First-principles data

orthorhombic silicon disulfide, (010)-plane biaxial strain: -3%
functional: PBEsol+D3
remark: doubtful: it relaxed to a cell whose proportions differ from the given one's by over 8%
calculated band gap Eg: 2.40 eV

HgCu5 (Amm2, No. 38)
functional: GGA-PBEsol
calculated band gap Eg: 0.00 eV